First-principles data

TASK on r2SCAN+rVV10 geometries run on a shorted capacitor of wurtzite Al0.67Sc0.33N (0001) between Pt(111) electrodes, 8 cation planes thick, ordered alloy with zigzag chains of the rarer cation, fcc Pt strained to fit the film, single domain, with 1 N added for each outermost cation at its top interface, polarized away from the top interface (remark: not checked against measurements; an interface reacted) finished: out-of-plane electric field E_z inside the film (negative if antiparallel to P) = -0.9 MV/cm
TASK on r2SCAN+rVV10 geometries run on a shorted capacitor of wurtzite AlN (0001) between Al(111) electrodes, 8 cation planes thick, fcc Al strained to fit the film, abrupt single-domain model (remark: not checked against measurements; an electrode reconstructed) finished: out-of-plane electric field E_z inside the film (negative if antiparallel to P) = 0.9 MV/cm
r2SCAN+rVV10 run on MFM capacitor at V = 0 (film: Pca21 HfO2 (111), both electrodes: MoN (0001) with Mo termination), 6 cation planes thick, NiAs-type MoN strained to fit the film, abrupt single-domain model, polarization counted from cubic fluorite (remark: not checked against measurements; the electrode is strained by up to 5.9%) finished: out-of-plane electric field E_z inside the film (negative if antiparallel to P) = -0.6 MV/cm
r2SCAN+rVV10 run on short-circuited Pt(001)/PbTiO3(001)/Pt(001) capacitor with a tetragonal P4mm film, 17 cation planes thick, ending in TiO2, at -1% biaxial strain, fcc Pt strained to fit the film, abrupt single-domain model (remark: not checked against measurements) finished: out-of-plane electric field E_z inside the film (negative if antiparallel to P) = -0.1 MV/cm
RPBE on r2SCAN+rVV10 geometries run on orthorhombic (Pca2_1) Hf0.5Zr0.5O2(001) ferroelectric capacitor with W(110) electrodes at zero bias, 8 cation planes thick, ordered alloy, bcc W strained to fit the film, abrupt single-domain model, polarization counted from cubic fluorite, with 1/6 O removed for each outermost cation at its top interface, polarized toward the top interface (remark: not checked against measurements) finished: out-of-plane electric field E_z inside the film (negative if antiparallel to P) = 0.7 MV/cm
RPBE on r2SCAN+rVV10 geometries run on short-circuited Al(111)/wurtzite Al0.67Sc0.33N(0001)/Al(111) capacitor, 10 cation planes thick, ordered alloy with zigzag chains of the rarer cation, fcc Al strained to fit the film, abrupt single-domain model (remark: not checked against measurements; an electrode reconstructed) finished: out-of-plane electric field E_z inside the film (negative if antiparallel to P) = 0.6 MV/cm
LDA on r2SCAN+rVV10 geometries run on orthorhombic (Pca2_1) HfO2(001) ferroelectric capacitor with Ir(111) electrodes at zero bias, 8 cation planes thick, fcc Ir strained to fit the film, abrupt single-domain model, polarization counted from cubic fluorite (remark: not checked against measurements; the electrode is strained by up to 6.4%) finished: out-of-plane electric field E_z inside the film (negative if antiparallel to P) = 0.2 MV/cm
RPBE on r2SCAN+rVV10 geometries run on short-circuited Mo(110)/wurtzite Al0.67Sc0.33N(0001)/Mo(110) capacitor, 8 cation planes thick, ordered alloy with zigzag chains of the rarer cation, bcc Mo strained to fit the film, abrupt single-domain model, with 1 N added for each outermost cation at its top interface, polarized away from the top interface (remark: not checked against measurements; an electrode reconstructed) finished: out-of-plane electric field E_z inside the film (negative if antiparallel to P) = -4.4 MV/cm